{"formula": "near-interface Ga vacancy in a pseudomorphic Al0.5Ga0.5N/GaN(0001) heterostructure", "case": "3.6 Å into the GaN from interface 1 (Ga-face (0001) GaN against Al0.5Ga0.5N), site bonded to 4 N", "xc": "hybrid DFT (HSE06)", "remark": "one site in one model; a metastable level; the defect moves or rebonds away from this site; this method missed its lab check", "optical (vertical) defect level for charge +3 → +2, referenced to the valence band edge of GaN [eV]": 2.17, "relaxation energy after the vertical transition from charge +3 to +2 [eV]": 1.24, "optical (vertical) defect level for charge +2 → +3, referenced to the valence band edge of GaN [eV]": -0.20, "relaxation energy after the vertical transition from charge +2 to +3 [eV]": 1.13, "mass-weighted displacement ΔQ between charge states +3 and +2 [amu^½ Å]": 8.0}